Computed values

cesium silver iodide (CsAgI2) (P4/nmm, tetragonal) was studied in optB86b-vdW, where its formation energy equals -1.16 eV/atom.